Calculated properties

Within r2SCAN, CaGeSeO6 (P312) is found to have a strongest infrared line of 526 cm-1, a strongest infrared line's intensity of 2765 km/mol, a total infrared intensity of 5805 km/mol and a highest polar longitudinal frequency of 769 cm-1.
Within r2SCAN+rVV10, MgMnTe2 (P-4m2) is found to have a highest phonon frequency of 292 cm-1, a highest longitudinal phonon frequency at gamma of 290 cm-1, a mean phonon frequency of 144 cm-1, a Debye temperature of the mean phonon frequency of 276 K, a widest phonon gap of 54 cm-1 and a zero point energy of 26.7 meV/atom.